According to r²SCAN, NiPd4Zn5 in P4/mmm has a resistivity–mean free path product along the worst axis of 18.3 ×10⁻¹⁶ Ω m².

At the r²SCAN level, LaGa2Al in C2/m shows a resistivity–mean free path product along the worst axis of 61.1 ×10⁻¹⁶ Ω m².

At the r²SCAN level, InSn5 in Cmmm shows a resistivity–mean free path product along the worst axis of 7.76 ×10⁻¹⁶ Ω m².

At the r²SCAN level, NiRh3Sn4Sr2 in P-4m2 shows a resistivity–mean free path product along the worst axis of 36.4 ×10⁻¹⁶ Ω m².

According to r²SCAN, Au2Mg3Sc in Pmc2_1 has a resistivity–mean free path product along the worst axis of 26.6 ×10⁻¹⁶ Ω m².

According to r2SCAN+rVV10, AsSe in Pmma has a resistivity–mean free path product along the worst axis of 959 ×10⁻¹⁶ Ω m².

At the r²SCAN level, Mo4Sc in I4/m shows a resistivity–mean free path product along the worst axis of 9.81 ×10⁻¹⁶ Ω m².

At the r²SCAN level, FeIrNi2 in P4/mmm shows a resistivity–mean free path product along the worst axis of 10.3 ×10⁻¹⁶ Ω m² and a current spin polarisation P of 44 %.

At the r²SCAN level, CoPd5Pt6 in Immm shows a resistivity–mean free path product along the worst axis of 8.48 ×10⁻¹⁶ Ω m² and a current spin polarisation P of 23 %.

At the r²SCAN level, Al3Ni4Ta in R-3m shows a resistivity–mean free path product along the worst axis of 14.5 ×10⁻¹⁶ Ω m².

At the r²SCAN level, AlV6W2 in C2/m shows a resistivity–mean free path product along the worst axis of 16.8 ×10⁻¹⁶ Ω m².

At the r²SCAN level, Ca2NiPt4Si3 in P-4m2 shows a resistivity–mean free path product along the worst axis of 22.1 ×10⁻¹⁶ Ω m² and a current spin polarisation P of 14 %.

At the r²SCAN level, InS8Zr5 in C2/m shows a resistivity–mean free path product along the worst axis of 73.4 ×10⁻¹⁶ Ω m².

According to r²SCAN, Pd6TeZr in P4/mmm has a resistivity–mean free path product along the worst axis of 20.0 ×10⁻¹⁶ Ω m².

At the r2SCAN+rVV10 level, PdTe2 in Pnma shows a resistivity–mean free path product along the worst axis of 24.3 ×10⁻¹⁶ Ω m².

According to r²SCAN, CuGe4Pt3Y2 in P-4m2 has a resistivity–mean free path product along the worst axis of 15.0 ×10⁻¹⁶ Ω m².

According to r²SCAN, BaGeLa in P4/nmm has a resistivity–mean free path product along the worst axis of 825 ×10⁻¹⁶ Ω m².

At the r²SCAN level, Ag2Mg3Y2 in C2/m shows a resistivity–mean free path product along the worst axis of 16.4 ×10⁻¹⁶ Ω m².

According to r²SCAN, IrMg2Rh9 in P4/mmm has a resistivity–mean free path product along the worst axis of 14.1 ×10⁻¹⁶ Ω m².

According to r²SCAN, Sc2Ni3IrSn4 in P-4m2 has a resistivity–mean free path product along the worst axis of 16.3 ×10⁻¹⁶ Ω m² and a current spin polarisation P of -2 %.

At the r²SCAN level, CuGdSn in P6_3mc shows a resistivity–mean free path product along the worst axis of 144 ×10⁻¹⁶ Ω m².

At the r²SCAN level, Al12Mg16Pd in Cm shows a resistivity–mean free path product along the worst axis of 21.0 ×10⁻¹⁶ Ω m².

At the r²SCAN level, Co3Ni2Ir6 in P-1 shows a resistivity–mean free path product along the worst axis of 18.5 ×10⁻¹⁶ Ω m².

At the r2SCAN+U level, CoAlIrO6 in P-31c shows a resistivity–mean free path product along the worst axis of 139 ×10⁻¹⁶ Ω m².

At the r²SCAN level, Zr3PdPt2In3 in P-62m shows a resistivity–mean free path product along the worst axis of 272 ×10⁻¹⁶ Ω m².

According to r²SCAN, Ni9Sn2Ti in P4/mmm has a resistivity–mean free path product along the worst axis of 32.4 ×10⁻¹⁶ Ω m².

At the r²SCAN level, NbCoRhPt in Pmmm shows a resistivity–mean free path product along the worst axis of 44.8 ×10⁻¹⁶ Ω m².

At the r²SCAN level, CuGaZn4 in I4/mcm shows a resistivity–mean free path product along the worst axis of 12.8 ×10⁻¹⁶ Ω m².

According to r2SCAN+U, YPu4O10 in I4/m has a resistivity–mean free path product along the worst axis of 99.5 ×10⁻¹⁶ Ω m² and a current spin polarisation P of 100 %.

According to r²SCAN, AgAu4Ca2Si3 in P-4m2 has a resistivity–mean free path product along the worst axis of 18.6 ×10⁻¹⁶ Ω m².

According to r²SCAN, InIrLa in P-62m has a resistivity–mean free path product along the worst axis of 23.6 ×10⁻¹⁶ Ω m².

At the r²SCAN level, AgLa3Pt8 in R3m shows a resistivity–mean free path product along the worst axis of 20.9 ×10⁻¹⁶ Ω m².